PET-OMat-S (machine-learned potential) predicts that a Cl_Te center (3-fold site) in PdPtS₂Te₂ (Pm) (1 of 8 replaced) (remark: doubtful: it includes the strain energy of another functional's geometry) has a ΔE_sub of -0.2 eV.
r2SCAN gives RuSiW (P-62m) a calculated electronic band gap of 0.0 eV.
LDA gives the (100) surface of CaZn2Ge2 (P4/nmm) (4.2 Å film) a work function Φ of 4.2 eV.
PBE+D3(BJ) gives an isolated sheet of MoReS₄ (Pm) (1-layer) an average nearest-neighbor distance of 2.389 Å, a geometric thickness (center to center of the outermost atoms) of 3.306 Å, an a-axis lattice constant of 3.100 Å and a b-axis lattice constant of 5.493 Å.
PBE predicts that C₂SiW (P6₃mc) has a formation energy from the elements of 0.3 eV/atom.
MACE-MPA-0 (machine-learned potential) gives a neutral Vac_O center (site 1 of 2) in AlGaIn₂O₆ (R3) (40 atoms per supercell, pure elements as reference) an E_form of 5.0 eV.
In the lab, SiO2 (phase not stated) shows an electron affinity of 0.9 eV. HSE06@PBE predicts that the alpha-quartz silica(0001) surface (film thickness 11.0 Å) has an electron affinity χ of 4.3 eV.
PBEsol gives Cd₄STe₅Zn₂ (P1) a formation energy from the elements of -0.4 eV/atom.